DFT results

With HSE06+D3, we obtain for Mo2WS2Se4 [Cm] (-2.4% equibiaxial strain in (001)) a computed bandgap of 1.49 eV.
Calculations on TiAgAl3 [P3m1] with DFT-HSE06 yield a computed bandgap of 0.00 eV.
Calculations on high-temperature barium metasilicate (+2.4% equibiaxial strain in (001)) with SCAN0 yield a computed bandgap of 7.25 eV.
Calculations on CuLiS [Pnma] with DFT (LDA) yield a computed bandgap of 1.01 eV. As measured, CuLiS (phase not stated) has an optical gap of 2.5 eV (forbidden direct transition assumed, sputtered film, optical transmission and reflection).
Calculations on WSc3N4 [P2/c] with DFT-HSE06 yield a computed bandgap of 0.00 eV.
With DFT-PBEsol, we obtain for CrMo6Nb [Cmmm] a computed bandgap of 0.00 eV.
Calculations on Mg4CaSr3O8 [Pm] with DFT-HSE06 yield a computed bandgap of 4.70 eV.
Calculations on W2Ta3C5 [R-3m] (on the lattice of W2Zr3C5) with TM yield a computed bandgap of 0.00 eV.
With HSE06+D3, we obtain for C3S8 [P-1] a computed bandgap of 2.52 eV.
With DFT (LDA), we obtain for Ta2MoHfSi4 [Pmmm] a computed bandgap of 0.00 eV.
Calculations on scheelite-type NaO4I [I41/a] (-0.5% biaxial strain in the (001) plane) with HSE06@PBE yield a computed bandgap of 3.93 eV.
Calculations on BiSbSeTe2 [C2] (at 2 GPa) with r2SCAN+D3(BJ) (remark: doubtful: so small a gap may close between the k-points) yield a computed bandgap of 0.10 eV.